{"formula": "Cu(111) on BiOCl(001) (matlockite structure)", "xc": "r²SCAN+rVV10", "remark": "this method failed a lab check: a work of adhesion's change between two substrates", "work of separation W_sep [J/m²]": 0.42, "work of adhesion (capped at twice the metal surface energy) [J/m²]": 0.42, "contact angle θ [degrees]": 141}